First-principles data

1. Ti2Ta2NbNi5 (space group P4/mmm, tetragonal): SevenNet-0 (machine-learned potential) (remark: without LO-TO splitting) highest optical phonon frequency at Γ 207 1/cm
2. CsAsI4 (space group Cmmm, orthorhombic): PET-MAD-S 1.6 (machine-learned potential) (remark: without LO-TO splitting) highest optical phonon frequency at Γ 184 1/cm
3. cubic rubidium lead iodide: RPBE (remark: without LO-TO splitting) highest optical phonon frequency at Γ 48 1/cm
4. V6SiAs (space group Pm-3, cubic): GGA-PBE (remark: without LO-TO splitting) highest optical phonon frequency at Γ 335 1/cm
5. KNa2PS4 (space group I-42m): MACE-MPA-0 (machine-learned potential) (remark: without LO-TO splitting) highest optical phonon frequency at Γ 498 1/cm
6. In2NP (space group Pmc21, orthorhombic), -1% [100] uniaxial strain: SevenNet-l3i5+D3(BJ) (machine-learned potential) (remark: without LO-TO splitting) highest optical phonon frequency at Γ 469 1/cm
7. 1T-HfSe2 (space group P-3m1), at 4 GPa: optB86b-vdW (remark: without LO-TO splitting) highest optical phonon frequency at Γ 228 1/cm
8. SnWO5 (space group Pm, monoclinic): PET-OMat-S (machine-learned potential) (remark: without LO-TO splitting) highest optical phonon frequency at Γ 842 1/cm
9. W2Mo3 (space group Fmmm, orthorhombic): GGA-PBEsol (remark: without LO-TO splitting) highest optical phonon frequency at Γ 257 1/cm
10. Ni2AgSn (space group Fm-3m): PET-OMat-S (machine-learned potential) (remark: without LO-TO splitting) highest optical phonon frequency at Γ 198 1/cm
11. WMoS2Se2 (space group Pm), -1.5% biaxial strain in the (001) plane: GFN1-xTB (tight binding) (remark: doubtful: it relaxed to a cell whose proportions differ from the given one's by over 8%; without LO-TO splitting) highest optical phonon frequency at Γ 404 1/cm
12. SnGeS2Se2 (space group Pm), +2.4% uniaxial strain along [001]: PBE+D3(BJ) (remark: without LO-TO splitting) highest optical phonon frequency at Γ 321 1/cm